Simulation summary

Compound  Space group  Theory  Remark  Magnetization M [μ_B/atom]
SrIr3Ga2  P6/mmm  r2SCAN  -  0.00
PbZrO4  P21  r2SCAN  -  0.00
CsMgP  P4/nmm  r²SCAN+rVV10  -  0.00
CuGe2As3  Cc  vdW-DF-cx  -  0.00
BeCdGe2As4  I-4  r²SCAN+rVV10  -  0.00
BiCuPtS3  P212121  r2SCAN  -  0.00
half-Heusler TiPtSn  -  HSE06  -  0.00
In2SnO5  I41/amd  r2SCAN  -  0.00
La4Mg3Al  R-3m  r2SCAN  -  0.00
HgGaSbTe  R3m  HSE06  -  0.00
Sr2BiScO6  P21/c  r2SCAN  -  0.00
Sc3Co4P4  Immm  r2SCAN  -  0.00
MgSiAsP  Cc  r²SCAN+rVV10  -  0.00
InGa2S4  Fd-3m  r2SCAN  -  0.00
Dy3GaO6  Cmc21  r²SCAN0  4f moments left out  0.00
MgGaAlS4  I-4  r²SCAN+rVV10  -  0.00
Mn2Co3Si  P-3m1  r2SCAN  -  1.50
LaNiAl6  P4/mmm  r2SCAN  -  0.00
delafossite YCuO2  R-3m  r2SCAN  -  0.00
Ca2YO3  Immm  r2SCAN  -  0.00
Ca5Ga2Sb6  Pbam  r²SCAN+rVV10  -  0.00
Laves phase KBi2  -  r2SCAN  -  0.00
Ca3YPd4  P4/mmm  r2SCAN  -  0.00
RuRh8  I4/mmm  r2SCAN  -  0.00